Calculated properties

Crystal	Space group	Case	Method	Remark	Result
hydroxylated monoclinic HfO₂(-111) surface (2.3 terminal OH/nm², 2.3 bridging OH/nm²)	-	surface Hf atom (bonded to 7 O; 1.8 Å below the adsorbate-free surface's top heavy atom) beside intact adsorbed NbCl5, coverage 0.76 × 10¹⁴ cm⁻²	r2SCAN on r2SCAN+rVV10 geometries	a bond of the surface opens	Hf Bader charge (ground state) 2.67 e; Bader charge on Hf in the core-hole state, including the charge of the hole 2.82 e
cubic indium sesquioxide	-	Li_{In} center, In site with C2 point symmetry, q = +1, N_unpaired = 1, no scattering by free carriers, 1×10²⁰ defects per cm³	r2SCAN + T-matrix and Boltzmann transport	this method missed its lab check on dopants that give free carriers; the defect's scattering is probably a little low; leaves out scattering by the defect's spin or reorientation; rough, as an atom is too loosely held to be harmonic	κ_L reduction at 300 K 28 %; 300 K thermal resistivity rise due to defects 29 m K/kW
tantalum nitride (Ta₅N₆)	P6₃/mcm	migration of the fluorine interstitial	RPBE on rescaled r2SCAN geometries	not checked against measurements; the real crystal is probably full of vacancies, unlike this ideal one	3D migration energy barrier E_m without zero-point correction 3.21 eV; ZPE-corrected 3D migration barrier (ZPE from r2SCAN) 3.22 eV
amorphous gallium-zinc oxide (1:1 Ga:Zn)	-	Zn atom (bonded to 4 O; to 5 O without the defect; 2.35 Å from the defect) at interstitial H (charge +1; as a hydroxyl; nearest metals Zn at 2.3 Å, Zn at 2.4 Å, Zn at 2.4 Å, Zn at 2.6 Å and Ga at 3.6 Å)	DFT (r2SCAN)	such values missed their lab check; a learned potential made the glass	⁶⁷Zn quadrupole coupling C_Q (eQV_zz/h) -10.3 MHz; η_Q 0.85
Si(111) covered with hydrogen except at the reacting site	-	band of the antisymmetric Si-H stretch of SiH3 bonded to Si (4 modes per cell) at the reacting site after the step Si2H6(g) → SiH3* + SiH3* (at two neighbouring top atoms (bare Si and bare Si)), computational cell 1.2 nm² in area	rev-vdW-DF2	the product may have lower forms	harmonic band position averaged over modes with intensities as weights 2143 cm^-1
Q³ α-cristobalite SiO₂(101) surface (4.9 SiOH nm⁻²)	-	band of the Si-O stretch of O bonded to Hf and Si (mixed with the Hf-O stretch of O bonded to Hf and Si; one mode per cell) at the reacting site before the step O-HfCl3* + H2 → O-HfHCl2* + HCl (earlier: HfCl4 binds at O-H and loses Cl as HCl), computational cell 1.6 nm² in area	DFT (PBEsol)	such values missed their lab check in r2SCAN+rVV10	harmonic frequency 1008 cm^-1
the reaction Cu(Me-amd)* → Cu(CH3NC(CH3)NCH2)* + H* on Al-terminated θ-CuAl2(001) precovered with 16.4 H per nm²	-	1.46 nm² cell, Me-amd: N,N'-dimethylacetamidinate	harmonic transition-state theory on RPBE//rev-vdW-DF2	the surface itself rearranges; the layer rearranges into a higher form than its reference, and a lower one may exist; an adsorbed state may be short-lived; it may split as it lands; the barrier may be too high, as the path starts above the reactants' lowest state; the search may have missed a lower arrangement of the layer; may include a further rebuilding of the surface; may be too fast, as any rise to the separated fragments isn't counted	log10 k_fwd (s⁻¹) at 200 °C -7.9; log10 k_fwd (s⁻¹) at 300 °C -4.4; log10 k_fwd (s⁻¹) at 400 °C -1.9
(110) MgF₂	-	ligand transfer F* + SiCl(CH3)3 → Cl* + SiF(CH3)3, which hands Cl to a top Mg atom (originally bonded to 5 F), periodic surface cell, 1.58 nm² in area	r2SCAN+rVV10	the ligand ends on another atom	Cl-Mg separation in the product between the intended bonding partners 3.81 Å
4H-carborundum	P6₃mc	S_{C}–B_{C} pair, 4H polytype, charge 0, spin 1/2, on the hexagonal site of C and the quasi-cubic site of C, about C1 symmetry, nucleus: Si with 3 C at 1.84 Å and 1 S at 2.28 Å, with the most spin	PBEsol on HSE06 geometries	probably depends on the cell's size; the isotropic part lacks core polarization	²⁹Si isotropic hyperfine coupling constant -33.1 MHz; A_dip(²⁹Si) (A∥ = A_iso + 2A_dip) -21.1 MHz
amorphous multicomponent oxide with In, Ga and Zn cations in a mole ratio of 10:1:1	-	In atom (bonded to 4 O; to 5 O without the defect; 2.69 Å from the defect) at an O vacancy holding one H (charge +1; as H on metal; the missing O was bonded to 2 In and 1 Ga; nearest metals Ga at 2.0 Å, In at 2.3 Å, In at 2.7 Å, Zn at 3.7 Å and Ga at 3.8 Å)	DFT (r2SCAN)	such values missed their lab check, which had only other elements; a learned potential made the glass	¹¹⁵In quadrupolar coupling constant C_Q -306 MHz; η_Q 0.71
the gas-phase ligand exchange AlH(CH3)2 + GeH4 → AlH2(CH3) + GeH3CH3	-	-	ωB97X-D3(BJ)	-	ΔS_r(T = 298 K, P = 1 bar) 4.6 J/(mol K); zero-point vibrational energy contribution to the heat of reaction 2.0 kJ mol⁻¹
amorphous multicomponent oxide with In, Ga and Zn cations in a mole ratio of 1:4:1	-	Ga atom (with a share of the trapped electrons; neighbours O at 1.88, 1.95 and 1.97 Å; nearest metal In at 2.91 Å; 1.35 Å from the defect) at an O vacancy with one H 2.6 Å away (charge -1; as H on metal; the missing O was bonded to 1 In and 2 Ga; the metals nearest to the vacant site are Ga at 1.4 Å, In at 1.9 Å, Ga at 2.1 Å, Zn at 3.1 Å and Ga at 3.4 Å)	DFT (r2SCAN)	not checked against measurements; a learned potential made the glass; metals trap two of the electrons, and in HSE06 such forms are almost never as stable as charge +1; without the cell's charged background, about 0.2 eV higher per unit of positive charge; with the core hole its sign may differ	initial-state Ga 1s core-level shift (CLS) from the mean Ga binding energy in the defect-free film -0.05 eV; defect-induced initial-state shift in the Ga 1s binding energy of the same atom -0.14 eV
H₂F₃⁻-mediated Si–N bond breaking in the Si(NH₂)(OH)₂-NHSiH₃ cluster model of silicon nitride in water	-	associative attack at 1 molar etchant, with 3 more water molecules included explicitly	ωB97M-V/C-PCM//B3LYP-D4	this method missed its lab check	ΔG of the product complex vs. separated reactants (25 °C) -66.0 kJ mol⁻¹
hydroxylated α-Al₂O₃(0001) with 15.3 bridging OH/nm²	-	reaction O-H* + Co(iPr-amd)2 → O-Co(iPr-amd)* + HiPr-amd (first ligand exchange; iPr-amd = N,N'-diisopropylacetamidinato), slab model with a 1.37 nm² lateral cell	RPBE//r2SCAN+rVV10	r2SCAN+rVV10 missed its lab check on barriers; crowded by its periodic images	E_a (relative to the adsorbed state) 1.17 eV; apparent barrier referenced to separated reactants 3.10 eV; activation energy of the reverse reaction starting from the adsorbed products 0.50 eV
chlorine interfacial diffusion at the coincidence-lattice interface of Rh(111) against O-terminated SiO₂ α-quartz (0001)	-	13:4 coincidence cell, rotation angle 13.9°, SiO₂ strained by -1.5% and -1.5%	DFT (PBEsol)	the same calculation in r2SCAN missed its lab check; an idealized interface; metastable, as the host can rebuild around the defect	excess energy of interstitial or interstitialcy Cl over the most favorable Cl state there 0.58 eV
ZrSiO4	I41/amd	Sr on Zr's site	DD-RSH-CAM	-	nearest-neighbour Sr–O distance, charge state 0 2.26 Å; displacement of Sr from the lattice site in charge state 0 0.21 Å; nearest-neighbour Sr–O distance, charge state -1 2.27 Å; displacement of Sr from the lattice site in charge state -1 0.09 Å; nearest-neighbour Sr–O distance, charge state -2 2.33 Å; displacement of Sr from the lattice site in charge state -2 0.00 Å
carbon	Fd-3m	O_{C}–B_{C} pair, charge 0, spin 1/2, about Cs symmetry, nucleus: C with 4 C at 1.53 to 1.55 Å, 2.33 Å from the atom with the most spin	hybrid DFT (HSE06)	-	A(¹³C) principal value (smallest in magnitude) 33.8 MHz; ¹³C hyperfine tensor eigenvalue with the second-largest absolute value 34.3 MHz; ¹³C hyperfine principal value A_zz (largest in magnitude) 46.9 MHz; part of the ¹³C hyperfine constant a_iso due to core-electron spin polarization -3.52 MHz
amorphous multicomponent oxide with In, Ga and Zn cations in a mole ratio of 2:1:1	-	Ga atom (with a share of the trapped electrons; neighbours O at 1.85, 1.87 and 1.90 Å; nearest metal In at 2.80 Å; 1.52 Å from the defect) at an O vacancy with one H 2.1 Å away (charge -1; as H on metal; the missing O was bonded to 2 In and 1 Ga; the metals nearest to the vacant site are Ga at 1.5 Å, In at 1.7 Å, In at 2.3 Å, Ga at 3.8 Å and In at 3.9 Å)	LAK on r2SCAN geometries	such values missed their lab check; a learned potential made the glass; metals trap two of the electrons, and in HSE06 such forms are almost never as stable as charge +1	quadrupole interaction constant C_Q of the ⁷¹Ga nucleus -8.9 MHz; η_Q 0.53
aluminium nitride	-	Sc_{Al}–Ge_{Al} pair, in the q = -1 charge state	DFT (r2SCAN)	such values missed their lab check	initial-state N 1s core-level binding energy shift relative to the pristine crystal for an atom 5.7 Å from the defect center -0.70 eV
cleavage of the Si–Ge bond by HF in water for the Si(GeH₃)(OH)₂-GeH₃ cluster model of SiGe	-	associative attack at 1 molar etchant, with 2 more water molecules included explicitly	r2SCAN-D4/SMD//B3LYP-D4	this method missed its lab check; the change with temperature is unreliable; ωB97M-V's barriers for Ge and SiGe are far above those from measured etch rates	log₁₀(k_TST/s⁻¹) per bond (80 °C, [etchant] = 1 M) 2.9
In₂O₃:B (Ia-3, 6.25% of In sites, [B] = 1.9×10²¹ cm⁻³)	-	periodic supercell, dopant charge state q = 0, site next to 6 O, undoped r2SCAN cell parameters, site point group 1, SOC not included	HSE06 on r2SCAN geometries	not checked against measurements; another form is close in energy, and other methods may prefer it	shift caused by doping in the lowest of the levels split from the top of the valence band -0.042 eV; spectral weight carried by the lowest component of the split valence band maximum 12 %; doping-induced shift of the second-lowest sublevel of the split valence band edge 0.069 eV; spectral weight of the second-lowest VBM-derived level 39 %; energy shift with doping of the third-lowest level split from the valence band edge 0.231 eV; spectral weight of the third-lowest level into which the valence band edge splits 10 %
reaction SiH3CH3* → CH3* + SiH3* on Si-terminated IrSi(011) (axes b < a < c) precovered with 2.5 CH2CHCH2 per nm²	-	slab area 1.57 × 10⁻¹⁴ cm² per cell	r2SCAN+rVV10//rev-vdW-DF2	the same calculation in rev-vdW-DF2 missed its lab check on clean surfaces' barriers; the layer rearranges into a higher form than its reference, and a lower one may exist	transition-state energy relative to the separately adsorbed products 3.63 eV
Mg interstitial in a-W₃₆Si₁₄N₅₀	-	optimized from starting points in the largest free-volume pockets, avg. over sites	RPBE on r2SCAN geometries	not checked against measurements; a learned potential made the glass	solution energy relative to bulk Mg -1.16 eV
amorphous In-Ga-Zn oxide (In:Ga:Zn = 1:3:6)	-	O atom (bonded to 2 Ga and 1 Zn; 2.55 Å from the defect) at an O vacancy (charge 0; the missing O was bonded to 1 Ga and 2 Zn; nearest metals Zn at 1.3 Å, Ga at 1.6 Å, Ga at 2.8 Å, Zn at 2.9 Å and Zn at 3.4 Å)	HSE06 on r2SCAN geometries	such values missed their lab check; a learned potential made the glass	nuclear quadrupole coupling constant C_Q of ¹⁷O 5.04 MHz
Pca2_1 ZrO₂ (001) slab in vacuum (6 cation layers)	-	polarization along c, 1×2 surface cell, positive and negative polar surfaces bearing 2 OH⁻ and 2 H⁺ respectively, Gd-doped (2 on Zr sites, with 1 O vacancy, per 53 Å² cell), dopants in the surface cation layer on the negative side	r2SCAN+rVV10	not checked against measurements; includes a lasting rearrangement of the host	solution energy with chemical potentials set by bixbyite-type Gd₂O₃ and m-ZrO₂ -0.381 eV per Gd
amorphous multicomponent oxide with In, Ga and Zn cations in a mole ratio of 1:3:2	-	Zn atom (neighbours O at 1.93, 1.94 and 2.13 Å; H at 1.68 Å; nearest metal Ga at 2.98 Å; 1.68 Å from the defect) at an O vacancy holding one H (charge +1; as H on metal; the missing O was bonded to 2 In, 1 Ga and 1 Zn; nearest metals In at 2.0 Å, Zn at 2.1 Å, In at 2.4 Å, Ga at 3.0 Å and Ga at 3.3 Å)	HSE06 ΔSCF on r2SCAN geometries	not checked against measurements; a learned potential made the glass; without the cell's charged background, about 0.2 eV higher per unit of positive charge	Zn 2p core-level shift (CLS) from the mean Zn binding energy in the pristine film 0.35 eV
germanium	Fd-3m	ordered alloy formed by replacing 1 out of every 16 Ge atoms with Si, neutral Ge₁₅Si supercell, space group R3m, uniaxial tension along [111], all other stress components relaxed	DFT (r2SCAN)	-	Cauchy stress at 1% tensile strain 1.59 GPa; Cauchy stress at 2.5% tensile strain 3.77 GPa; Cauchy stress at 5% tensile strain 6.96 GPa; Cauchy stress at 7.5% tensile strain 9.76 GPa; Cauchy stress at 10% tensile strain 11.9 GPa; Cauchy stress at 12.5% tensile strain 13.6 GPa
C on O's site near the interface of amorphous SiO2 on amorphous InGaZnO4	-	6.4 Å into the amorphous InGaZnO4 from interface 2	HISS	one site in one model; one charge is only metastable; includes a wider rearrangement of the stack; an unsure charge correction; the same calculation in HSE06 missed its lab check	+4/+3 trap level above the valence band edge of amorphous InGaZnO₄ 4.85 eV
anatase (titania)	-	Bi_{Ti} center, charge 0, spin 1/2, about D2d symmetry, nucleus: O with 2 Ti at 1.89 to 1.96 Å and 1 Bi at 2.11 Å, 2.11 Å from the atom with the most spin, mean of 4 alike	hybrid DFT (HSE06)	this charge is never the stable one	isotropic hyperfine parameter a for ¹⁷O -61.1 MHz; ¹⁷O dipolar hyperfine coupling T (A∥ = a_iso + 2T) -13.3 MHz; ¹⁷O nuclear quadrupole coupling e²Qq/h -3.50 MHz; quadrupolar asymmetry parameter η_Q 0.34; spin-up minus spin-down electron count in the atom's Voronoi cell 0.081 electrons; s-orbital spin population in the atom's PAW sphere 0.007 electrons
Sc/V co-substituted Pca2₁ ZrO₂ (Sc on 6.25% of cation sites, V on 6.25% of cation sites)	-	0 GPa, one Zr₂₈Sc₂V₂O₆₄ quasirandom supercell, spatially uniform +P to −P switching, cross-plane oxygen motion through Pbcm	DFT-LDA	the same calculation in r2SCAN+rVV10 missed its lab check; real films switch at far lower fields	intrinsic coercive field from the maximum slope of the switching path, forward 11.7 MV/cm; E_c,int from the path's maximum slope, backward direction 10.5 MV/cm
(Mg, Mo) co-doped layered hexagonal GaN with 12.5% Mg and 4.17% Mo on the cation sites, layers held flat	-	unstressed, disorder represented by a single Ga₄₀Mg₆Mo₂N₄₈ quasirandom cell	DFT (PBEsol)	not checked against measurements	a 3.347 Å; c 4.660 Å
Ir(cod)(Cp)* → Ir(cyclo-CCH₂CH₂CHCHCH₂CH₂CH)(Cp)* + H* step on Ir(111)	-	cod: 1,5-cyclooctadiene	harmonic transition-state theory on rev-vdW-DF2	this method missed its lab check on barriers; an adsorbate's ring lies on the surface, and has nearly left its metal	log10 k_b (s⁻¹ per site, unit coverages) at 300 °C -12.5